First-principles data

When the trigonal Te(10-10)/tetragonal MnO2(100) interface is calculated with r2SCAN+rVV10 with HSE06 band edges, the valence band offset (Te relative to MnO2) is 1.59 eV and the conduction band offset (Te relative to MnO2) is 0.225 eV. When the cubic ZnGa2O4(100)/spinel Co3O4(100) interface is calculated with r2SCAN+rVV10 with HSE06 band edges, the valence band offset (ZnGa2O4 relative to Co3O4) is -1.49 eV and the conduction band offset (ZnGa2O4 relative to Co3O4) is -0.269 eV. We ran r2SCAN+rVV10 with HSE06 band edges on the hexagonal GaN(11-20)/orthorhombic BiVO4(010) interface and found that its valence band offset (GaN relative to BiVO4) is 1.04 eV and its conduction band offset (GaN relative to BiVO4) is 0.694 eV. When the trigonal MgBr2(0001)/hexagonal TlInS2(10-14) interface, lattice match 2 is calculated with r2SCAN+rVV10 with HSE06 band edges, the valence band offset (MgBr2 relative to TlInS2) is -2.82 eV and the conduction band offset (MgBr2 relative to TlInS2) is 1.86 eV. We ran r2SCAN+rVV10 with HSE06 band edges on P42/mnm MgF2(100) on Pnma CaSc2O4(001) and found that its valence band offset (MgF2 relative to CaSc2O4) is -3.47 eV and its conduction band offset (MgF2 relative to CaSc2O4) is 0.966 eV. We ran r2SCAN+rVV10 with HSE06 band edges on the orthorhombic ZnGeN2(100)/orthorhombic MgSiN2(100) interface and found that its valence band offset (ZnGeN2 relative to MgSiN2) is 0.505 eV and its conduction band offset (ZnGeN2 relative to MgSiN2) is -1.82 eV. When the fluorite CaF2(110)/tetragonal AgGaS2(110) interface is calculated with r2SCAN+rVV10 with HSE06 band edges, the valence band offset (CaF2 relative to AgGaS2) is -4.19 eV and the conduction band offset (CaF2 relative to AgGaS2) is 3.04 eV. We ran r2SCAN+rVV10 with HSE06 band edges on the cubic CeO2(110)/orthorhombic La2TiO5(001) interface and found that its valence band offset (CeO2 relative to La2TiO5) is 0.241 eV and its conduction band offset (CeO2 relative to La2TiO5) is -1.38 eV. We ran r2SCAN+rVV10 with HSE06 band edges on the cubic RbF(100)/orthorhombic Sb2Se3(100) interface and found that its valence band offset (RbF relative to Sb2Se3) is -2.41 eV and its conduction band offset (RbF relative to Sb2Se3) is 3.99 eV. We ran r2SCAN+rVV10 with HSE06 band edges on the cubic NaF(100)/cubic ZrO2(111) interface and found that its valence band offset (NaF relative to ZrO2) is -2.32 eV and its conduction band offset (NaF relative to ZrO2) is 1.52 eV. When the cubic GaAs(100)/chalcopyrite CaGeN2(001) interface is calculated with r2SCAN+rVV10 with HSE06 band edges, the valence band offset (GaAs relative to CaGeN2) is 1.61 eV and the conduction band offset (GaAs relative to CaGeN2) is -1.09 eV. We ran r2SCAN+rVV10 with HSE06 band edges on the trigonal SnS2(0001)/monoclinic As2S3(010) interface and found that its valence band offset (SnS2 relative to As2S3) is -1.08 eV and its conduction band offset (SnS2 relative to As2S3) is -1.50 eV. When the orthorhombic Ta3N5(001)/rhombohedral GeTe(11-20) interface is calculated with r2SCAN+rVV10 with HSE06 band edges, the valence band offset (Ta3N5 relative to GeTe) is -1.99 eV and the conduction band offset (Ta3N5 relative to GeTe) is -0.464 eV. When the cubic ZnSe(110)/tetragonal Bi2OS2(001) interface, lattice match 2 is calculated with r2SCAN+rVV10 with HSE06 band edges, the valence band offset (ZnSe relative to Bi2OS2) is -0.259 eV and the conduction band offset (ZnSe relative to Bi2OS2) is 1.14 eV. When the tetragonal ZrO2(101)/trigonal InSiTe3(0001) interface is calculated with r2SCAN+rVV10 with HSE06 band edges, the valence band offset (ZrO2 relative to InSiTe3) is -2.33 eV and the conduction band offset (ZrO2 relative to InSiTe3) is 2.49 eV. We ran r2SCAN+rVV10 with HSE06 band edges on the orthorhombic SrGd2O4(001)/cubic SiGe(110) interface (remark: 4f levels left out) and found that its valence band offset (SrGd2O4 relative to SiGe) is -3.53 eV and its conduction band offset (SrGd2O4 relative to SiGe) is 0.546 eV. When the cubic ZrO2(110)/wolframite NiWO4(120) interface is calculated with r2SCAN+rVV10 with HSE06 band edges, the valence band offset (ZrO2 relative to NiWO4) is 0.337 eV and the conduction band offset (ZrO2 relative to NiWO4) is 1.45 eV. We ran r2SCAN+rVV10 with HSE06 band edges on P212121 BaSiO3(001) on Pmc21 InGaN2(110) [wurtzite (10-10)] and found that its valence band offset (BaSiO3 relative to InGaN2) is -2.17 eV and its conduction band offset (BaSiO3 relative to InGaN2) is 2.69 eV. When the orthorhombic CsO(013)/cubic RbH(100) interface is calculated with r2SCAN+rVV10 with HSE06 band edges, the valence band offset (CsO relative to RbH) is 2.30 eV and the conduction band offset (CsO relative to RbH) is 1.63 eV. When Fm-3m Ar(100) on P42/mbc PdSe(001) is calculated with r2SCAN+rVV10 with HSE06 band edges, the valence band offset (Ar relative to PdSe) is -5.71 eV and the conduction band offset (Ar relative to PdSe) is 3.80 eV. We ran r2SCAN+rVV10 with HSE06 band edges on the fluorite CaF2(111)/cubic CaO(100) interface and found that its valence band offset (CaF2 relative to CaO) is -3.83 eV and its conduction band offset (CaF2 relative to CaO) is 0.352 eV. We ran r2SCAN+rVV10 with HSE06 band edges on the trigonal MgCl2(0001)/cubic Li2Te(110) interface, lattice match 3 and found that its valence band offset (MgCl2 relative to Li2Te) is -3.88 eV and its conduction band offset (MgCl2 relative to Li2Te) is 0.201 eV. When Fm-3m SrF2(110) on Pca21 HfO2(110), fit 2 is calculated with r2SCAN+rVV10 with HSE06 band edges, the valence band offset (SrF2 relative to HfO2) is -2.86 eV and the conduction band offset (SrF2 relative to HfO2) is 0.172 eV. When the trigonal GeO2(10-10)/orthorhombic AlGaN2(100) [wurtzite (11-20)] interface is calculated with r2SCAN+rVV10 with HSE06 band edges, the valence band offset (GeO2 relative to AlGaN2) is -1.20 eV and the conduction band offset (GeO2 relative to AlGaN2) is -0.158 eV. We ran r2SCAN+rVV10 with HSE06 band edges on Fm-3m ScN(100) on F-43m InAs(100) and found that its valence band offset (ScN relative to InAs) is 0.0417 eV and its conduction band offset (ScN relative to InAs) is 0.674 eV. When the hexagonal ZnO(11-20)/orthorhombic InVO4(011) interface is calculated with r2SCAN+rVV10 with HSE06 band edges, the valence band offset (ZnO relative to InVO4) is 1.13 eV and the conduction band offset (ZnO relative to InVO4) is -1.00 eV. We ran r2SCAN+rVV10 with HSE06 band edges on the cubic BaS(100)/cubic SrSe(100) interface, lattice match 2 and found that its valence band offset (BaS relative to SrSe) is -0.200 eV and its conduction band offset (BaS relative to SrSe) is -0.0743 eV. We ran r2SCAN+rVV10 with HSE06 band edges on the tetragonal MgF2(100)/rhombohedral Ba3W2O9(11-20) interface and found that its valence band offset (MgF2 relative to Ba3W2O9) is -4.23 eV and its conduction band offset (MgF2 relative to Ba3W2O9) is 0.479 eV. We ran r2SCAN+rVV10 with HSE06 band edges on the zircon-type HfSiO4(110)/tetragonal TeO2(101) interface and found that its valence band offset (HfSiO4 relative to TeO2) is -1.66 eV and its conduction band offset (HfSiO4 relative to TeO2) is 1.50 eV. When the monoclinic ScNbO4(010)/cubic C(100) interface is calculated with r2SCAN+rVV10 with HSE06 band edges, the valence band offset (ScNbO4 relative to C) is -3.30 eV and the conduction band offset (ScNbO4 relative to C) is -3.46 eV. When the orthorhombic LaCrO3(100)/rhombohedral BaTiO3(11-20) interface is calculated with r2SCAN+rVV10 with HSE06 band edges, the valence band offset (LaCrO3 relative to BaTiO3) is 0.811 eV and the conduction band offset (LaCrO3 relative to BaTiO3) is 1.55 eV. We ran r2SCAN+rVV10 with HSE06 band edges on the cubic Lu2O3(110)/monoclinic ScTaO4(110) interface and found that its valence band offset (Lu2O3 relative to ScTaO4) is 0.309 eV and its conduction band offset (Lu2O3 relative to ScTaO4) is 0.232 eV.